Simulation summary

Crystal; Space group; Method; Result
AlCu4Ga3Se8; P1; r2SCAN; "electric field gradient (EFG) Vzz at aluminum nuclei -0.105 ×10²¹ V/m²; Al quadrupolar asymmetry parameter ηQ 0.20; magnitude of e²qQ/h at the Al site 0.371 MHz; highest nuclear quadrupole resonance frequency of aluminum 0.111 MHz"
AlAu2YZn; I-4m2; r2SCAN; "electric field gradient (EFG) Vzz at aluminum nuclei -1.44 ×10²¹ V/m²; Al quadrupolar asymmetry parameter ηQ 0.00; magnitude of e²qQ/h at the Al site 5.11 MHz; highest nuclear quadrupole resonance frequency of aluminum 1.53 MHz"
Ag2CdCl8Tl; P2/m; r2SCAN+rVV10; "electric field gradient (EFG) Vzz at thallium nuclei 11.8 ×10²¹ V/m²; Tl quadrupolar asymmetry parameter ηQ 0.46; electric field gradient (EFG) Vzz at silver nuclei -2.11 ×10²¹ V/m²; Ag quadrupolar asymmetry parameter ηQ 0.62; electric field gradient (EFG) Vzz at cadmium nuclei -1.72 ×10²¹ V/m²; Cd quadrupolar asymmetry parameter ηQ 0.17"
α-lithium praseodymium tungstate; -; r2SCAN; "electric field gradient (EFG) Vzz at lithium nuclei -0.22 ×10²¹ V/m²; Li quadrupolar asymmetry parameter ηQ 0.76; magnitude of e²qQ/h at the Li site 0.216 MHz; highest nuclear quadrupole resonance frequency of lithium 0.118 MHz"
Ga3PdSr4; Pmm2; r2SCAN; "electric field gradient (EFG) Vzz at palladium nuclei -7.46 ×10²¹ V/m²; Pd quadrupolar asymmetry parameter ηQ 0.29; magnitude of e²qQ/h at the Pd site 119 MHz; highest nuclear quadrupole resonance frequency of palladium 35.1 MHz"
RbUOS2; P21/m; r2SCAN+rVV10; "electric field gradient (EFG) Vzz at rubidium nuclei 2.88 ×10²¹ V/m²; Rb quadrupolar asymmetry parameter ηQ 0.63; magnitude of e²qQ/h at the Rb site 9.30 MHz; highest nuclear quadrupole resonance frequency of rubidium 4.95 MHz; electric field gradient (EFG) Vzz at oxygen nuclei -0.92 ×10²¹ V/m²; O quadrupolar asymmetry parameter ηQ 0.32"
Mn2Fe3Ti(PO4)6; P1; r2SCAN+U; "electric field gradient (EFG) Vzz at titanium nuclei 1.95 ×10²¹ V/m²; Ti quadrupolar asymmetry parameter ηQ 0.65; magnitude of e²qQ/h at the Ti site 11.7 MHz; highest nuclear quadrupole resonance frequency of titanium 2.39 MHz"
AlMg14Sb; Amm2; r2SCAN; "electric field gradient (EFG) Vzz at aluminum nuclei 2.33 ×10²¹ V/m²; Al quadrupolar asymmetry parameter ηQ 0.06; magnitude of e²qQ/h at the Al site 8.25 MHz; highest nuclear quadrupole resonance frequency of aluminum 2.47 MHz; electric field gradient (EFG) Vzz at antimony nuclei -4.75 ×10²¹ V/m²; Sb quadrupolar asymmetry parameter ηQ 0.54"